Calculated properties

HSEsol gives Ge$_3$BiGaTe$_6$ [No. 8] (remark: doubtful: the average over energy may be far from the value at the Fermi level itself, and can even change the other way) a density of states N(E) averaged over approximately E$_F$ ± 0.4 eV of 0.282 states/eV per atom.

r2SCAN gives Co4PdAl5 [P4/mmm] an average volume per atom of 11.9 Å^3/atom.

PBEsol gives ordered AgZnIn$_{0.25}$Ga$_{0.75}$ [No. 156] a density of 8.492 g/cm3, a mean NN distance of 2.725 Å, a lattice constant a of 5.915 Å, a unit-cell edge length c of 6.562 Å, an average bond length from Ga to its 12 closest atoms of 2.876 Å and an average bond length from In to its 12 closest atoms of 2.911 Å.

PET-MAD-S 1.6 (machine-learned potential) gives Tl$_2$HgBr$_4$(001) surface [No. 12] (7.7 Å film) a surface energy per unit area of 0.08 J m⁻².